First-principles data

compound & space group & method & volume [Å³ per atom] \\
\hline
Mn-Rh-Ga compound Mn$_{4}$Rh$_{3}$Ga$_{2}$ & P$\bar{1}$ & r²SCAN & 14.0 \\
La$_{2}$SnTe (lanthanum tin telluride) & C2/c & r²SCAN & 35.5 \\
Sr-Co-Al compound SrCoAl$_{4}$ & Pmma & r²SCAN & 18.9 \\
CrCu$_{3}$Si$_{8}$P$_{12}$ & P1 & HSEsol & 17.9 \\
CaHg$_{7}$Zn$_{24}$S$_{32}$ (calcium mercury zinc sulfide) & Cm & r2SCANh & 21.1 \\
Ti4CO & R-3m & r²SCAN & 12.8 \\
NbV$_{3}$O$_{10}$ (niobium vanadium oxide) & P$\bar{4}$m2 & r2SCAN+rVV10 & 12.8 \\
Ba$_{16}$Mn$_{7}$CrO$_{32}$ (barium manganese chromium oxide) & C2/m & r2SCAN+U & 14.8 \\